Calculated properties

atomic H adsorbed on Ru(101̄5) precovered with 1.8 chd per nm², 1.69 nm² cell, chd: 1,3-cyclohexadiene by r2SCAN+rVV10//rev-vdW-DF2 (remark: the same calculation in rev-vdW-DF2 missed its lab check on clean surfaces; the clean surface's cell may differ in width) -> change in adsorption energy from the clean surface (positive if weaker) 0.00 eV
N₂O adsorbed on Rh(111) already carrying 9.9 O adatoms per square nanometre, slab cell with a surface area of 1.01 nm² by rev-vdW-DF2 (remark: this method missed its lab check on clean surfaces; the search may have missed a lower arrangement of the layer; it binds differently on the clean surface) -> change in adsorption energy from the clean surface (positive if weaker) 0.38 eV
(CH₃)₃CNH₂/Ir(111) with 1.9 EtCp nm⁻² preadsorbed, slab cell with a surface area of 1.61 nm² by RPBE//rev-vdW-DF2 (remark: the same calculation in rev-vdW-DF2 missed its lab check on clean surfaces; the clean surface's cell may differ in width) -> change in adsorption energy from the clean surface (positive if weaker) 0.49 eV
HCHO adsorbed on Mo(110) precovered with 1.1 PhMe per nm², 1.75 nm² cell by rev-vdW-DF2 (remark: this method missed its lab check on clean surfaces; the clean surface's cell may differ in width) -> change in adsorption energy from the clean surface (positive if weaker) -0.01 eV